We ran r2SCAN on a Zn atom (bonded to 4 O; 3.50 Å from the defect) (the lower in coupling of 2 such) at an O vacancy holding one H (charge -1; as H on metal; the missing O was bonded to 3 Ga; nearest metals Ga at 1.4 Å, In at 2.1 Å, Zn at 2.4 Å, Ga at 3.3 Å and Ga at 3.4 Å) in amorphous In-Ga-Zn-O (In:Ga:Zn = 1:3:2) (remark: such values missed their lab check; a learned potential made the glass; metals trap two of the electrons, and in HSE06 such forms are almost never as stable as charge +1) and found that its electric quadrupole interaction constant C_Q(⁶⁷Zn) is 14.3 MHz and its η (EFG) is 0.63.
We ran r2SCAN+rVV10 on the reaction Si2H6(g) → Si2H5* + H* (dissociative adsorption) at two bonded surface atoms (bare Si and bare Si) on H/Si(110) surface, H-covered everywhere but the reaction site (1.25 nm² supercell) and found that its bond distance of the new Si-Si bond in the product state is 2.36 Å and its H-Si bond length of the newly formed bond in the product is 1.50 Å.
When a Zn atom (neighbours O at 1.91, 1.92 and 2.01 Å; nearest metal Zn at 3.01 Å; 2.0 Å from the defect) at an O vacancy (charge +1; the missing O was bonded to 1 In and 3 Zn; nearest metals Zn at 1.8 Å, Zn at 2.0 Å, Zn at 2.4 Å, In at 2.6 Å and Zn at 3.1 Å) in a-InZnO (In:Zn = 1:3) is calculated with r2SCAN (remark: a learned potential made the glass; it may ionize in a larger cell; this form is never the stable one in HSE06), the atomic s spin population ρs in the PAW sphere is 0.029 electrons, the on-site p spin magnetisation within the PAW radius is 0.034 electrons and the spin-up minus spin-down d occupation in the atom's PAW sphere is 0.008 electrons.
When SiCl2CH3(ads) → CH3(ads) + SiCl2(ads) on Mo(110) is calculated with harmonic transition-state theory on rev-vdW-DF2 (remark: this method missed its lab check on barriers; the barrier may be far too high, as the path may not begin at the reactant's lowest pose; further bonds break past the saddle), the log10 of the rate constant of the forward reaction in s⁻¹ at 200 °C is -13.0, the log10 of the rate constant of the forward reaction in s⁻¹ at 300 °C is -8.5, the log10 of the rate constant of the forward reaction in s⁻¹ at 400 °C is -5.4 and the log10 of the reverse reaction rate per site in s⁻¹ at unit coverages and 300 °C is -8.8.
When the reaction SiH2I* → SiH2* + I* on Cu(111) is calculated with optB88-vdW//rev-vdW-DF2 (remark: the same calculation in rev-vdW-DF2 missed its lab check; the top lies below the separated reactants or products), the reaction barrier measured from the adsorbed reactant is -0.01 eV.
We ran a mean-field microkinetic model on r2SCAN+rVV10//rev-vdW-DF2 (worse than guessing on published processes) on thermal ALD of Ir on Ir(111) from IrH(PF3)4, then N2H4 (doses: 10 Pa for 2 s then 100 Pa for 10 s, with 5 s purges) (remark: this model missed its lab check; self-limited growth; the precursor alone deposits more if its residues can form a compound; growth that counts as self-limited may still rise with the dose) and found that its net number of Ir atoms deposited per unit area per cycle at 400 °C is 0.48 atoms/nm².
We ran HISS on P on N's site in β-Si3N4 (P63/m) (on the N site with 3 Si neighbours at a mean 1.73 Å, net spin 1 μB at charge +1 and 0 μB at charge 0, in a metastable form at charge 0) (remark: one charge is never the lowest (negative U)) and found that its configuration-coordinate difference ΔQ between the q = +1 and q = 0 equilibrium geometries is 1.04 amu^½ Å and its maximum ionic displacement between the +1 and 0 charge states is 0.14 Å.
We ran HSE06 on a missing In atom (v_In) in In1 P1 (charge -1, spin 1, about C2v symmetry, nucleus: P with 3 In at 2.56 Å, with the most spin, mean of 2 alike) (remark: a lower, rearranged state exists; the ground state is unsure; the isotropic part lacks core polarization) and found that its isotropic component of the phosphorus-31 hyperfine tensor is 148 MHz and its b(³¹P) (A∥ = a + 2b) is 117 MHz.
We ran HSE06 on interstitial Ti in monoclinic HfO2 (P21/c) (remark: a lower state may be missing; less sure for a partly filled d or f shell; a charge may not be stable; the host's gap may be too narrow; this method missed its lab check) and found that its (0/1+) donor level above the valence band is 4.95 eV, its (0/1+) donor level below the conduction band is 0.73 eV, its (1−/0) acceptor level above the valence band is 5.12 eV, its (1−/0) acceptor level below the conduction band is 0.56 eV, its (2−/1−) double acceptor level above the valence band is 5.50 eV and its (2−/1−) double acceptor level below the conduction band is 0.18 eV.
When an H atom (of a hydroxyl; nearest O at 0.975 and 2.08 Å; its O has Zn at 2.00 Å (which has 4 O), Ga at 2.01 Å (6 O), In at 2.31 Å (6 O)) at interstitial H (charge -1; as a hydroxyl; nearest metals Ga at 2.4 Å, In at 2.4 Å, Zn at 2.5 Å, Zn at 2.7 Å and In at 3.1 Å) in amorphous In-Ga-Zn-O (In:Ga:Zn = 2:2:1) is calculated with LAK on r2SCAN geometries (remark: such values missed their lab check, which had only other elements; a learned potential made the glass; metals trap two of the electrons, and in HSE06 such forms are almost never as stable as charge +1; includes a lasting rearrangement of the glass), the ²H QCC (C_Q) is 0.262 MHz and the η (EFG) is 0.02.
We ran r2SCAN on oxygen vacancy (V_O) close to the interface between amorphous Al2O3 and amorphous InGaZnO4 (at a depth of 1.2 Å in amorphous Al2O3 from interface 1, with 2 Al and 1 Ga nearest neighbors) (remark: one site in one model; one charge is only metastable; includes a wider rearrangement of the stack; not converged with the cell's size; a lower structure may be missing; the same calculation in HSE06 missed its lab check) and found that its defect level (+2/+1) above EV of a-InGaZnO4 is 3.09 eV and its defect level (+2/0) above EV of a-InGaZnO4 is 2.30 eV.
We ran LDA on rutile TiO2 with 1 Ti replaced by Sc and 1 by P in a supercell of 8 formula units (space group Cm, lowest-energy configuration sampled, fully relaxed at zero pressure, a ≤ b in the parent rutile frame) (remark: not checked against measurements; the cell is polar, so this may be a frozen ferroelectric's response; undoped rutile TiO2 comes out much too soft; includes local shifts around the defects) and found that its ionic polarisation using formal charges is 17.0 μC/cm2.
When gaseous NiCp2 (name: bis(cyclopentadienyl)nickel) is calculated with PBE0-D3(BJ)//ωB97X-D3(BJ) (remark: not checked against measurements), the electron affinity (vertical) is 0.01 eV, the adiabatic electron affinity (anion optimises to a rearranged structure) is 0.58 eV and the VDE (rearranged anion) is 1.46 eV.
We ran PBEsol on HSE06 geometries on the Zn–Zn complex (Zn_Ga–Zn_Ga) in Ga1 In1 O4 Zn1 (No. 10) (Ga and Zn ordered in rows, charge -1, spin 1/2, about Cs symmetry, nucleus: Zn with 4 O at 1.94 to 2.00 Å, 2.46 Å from the atom with the most spin) (remark: the isotropic part lacks core polarization) and found that its ⁶⁷Zn isotropic hyperfine interaction A_iso is -16.8 MHz and its axial hyperfine parameter b(⁶⁷Zn) (where A∥ = a + 2b) is 6.03 MHz.
When an adsorbed OH layer on the Si-terminated (210) surface of TiSi (lattice constants b < c < a) (supercell area of 0.97 nm²) is calculated with r2SCAN+rVV10//rev-vdW-DF2 (remark: not checked against measurements; at best metastable in rev-vdW-DF2; lies above a mixture of thinner and denser layers in rev-vdW-DF2), the average formation energy per adsorbate with respect to H2O and H2 gases, 12.3 adsorbates/nm² is -0.90 eV.
We ran CCSD(T)//ωB97X-D3(BJ) on the gas-phase dissociative ionization e⁻ + InMe3(NH3) → InMe2(NH3) + CH3⁺ + 2 e⁻ (remark: not checked against measurements) and found that its reaction threshold energy from thermochemistry at 0 K is 12.65 eV.
When F at a substitutional site (F_C) in cubic diamond (C) (most stable geometry for each charge state) is calculated with DD-r2SCAN, the (0/1+) donor level above the valence band is 1.19 eV, the pressure derivative of the (+1/0) level position above the valence-band maximum is 5 meV/GPa and the pressure coefficient of the depth of the (+1/0) charge transition level below the conduction band edge is 1 meV/GPa.
When the (110) surface of rock salt (Fm-3m) MgO (with water at a chemical potential of -1.0 eV from a free molecule's energy at 0 K, lowest termination found) is calculated with r2SCAN+rVV10 (remark: this method missed its lab check), the surface energy is 0.94 J/m².
We ran ωB97M-V/SMD//B3LYP-D4 on the aqueous cleavage of the Si-C bond of Si(OH)3-CH2SiH3 (a cluster model of SiC or SiCO) by F⁻ (3 further explicit waters, etchant at 1 mol/L, associative path) (remark: this method missed its lab check) and found that its G_rel of the reactant complex (RC) at 25 °C, with the infinitely separated reactants set to zero is 14.3 kJ/mol, its relative Gibbs energy of the intermediate adduct (25 °C, separated reactants taken as zero) is 43.0 kJ/mol, its Gibbs energy at 25 °C of the second transition state, where the Si–C bond is cleaved and hydrogen is transferred, referenced to infinitely separated reactants is 136.3 kJ/mol and its Gibbs free energy of the product complex relative to the separated reactants at 25 °C is -52.5 kJ/mol.
When Sb single atom + V_S(top) + V_S(bottom), same column, in free-standing 1H-MoS2 monolayer (at its final position after adsorption) is calculated with r2SCAN+rVV10, the Bader partial charge of antimony is 0.18 e, the Hirshfeld moment on Sb is 0.26 μ_B, the total spin moment M_tot is 1 μ_B and the r_min(Sb–Mo) is 2.76 Å.
We ran LDA on perovskite SrTiO3 with 1 Zr for Ti in 4 formula units ((111) film at +2% biaxial strain, space group P1) (remark: not checked against measurements; for one orientation of the dopants) and found that its energy of the strained cell relative to the stress-free cell is 44.8 meV per formula unit and its mean biaxial stress (negative if compressive) is 5.9 GPa.
We ran r2SCAN-D4//ωB97X-D3(BJ) on TaCl5⁻ formation through loss of neutral AsH3 in DEA to gaseous TaCl5(AsH3) (remark: not checked against measurements) and found that its reaction threshold energy from thermochemistry at 0 K is -1.93 eV.
When O vacancy in amorphous Ga–Zn–O with a cation ratio Ga:Zn of 5:1 is calculated with DD-PBE0 (remark: a learned potential made the glass; not checked against measurements; only 4 of 32 sites gave a value; in r2SCAN it would probably ionise first at some sites), the standard deviation over sites of the lowest single-hop barrier (charge 0, the O about it rearrange, while its electrons stay on the same two metals) is 0.59 eV.
We ran PBEsol on α-PbO2-type TiO2 with 4 In for Ti and 2 O vacancies in 8 formula units (relaxed to zero stress, lowest-energy configuration sampled) (remark: the same calculation in r2SCAN+rVV10 missed its lab check; the rutile cell is probably only metastable; the α-PbO2-type cell is probably only metastable; these methods wrongly put other TiO2 phases below rutile; the α-PbO2-type cell's phonons weren't tested) and found that its total energy with respect to the rutile phase is -191.5 meV per formula unit.